First-principles data

ZrCo3Al2 (P4/mmm) by HSE06 → V/N 12.6 A^3/atom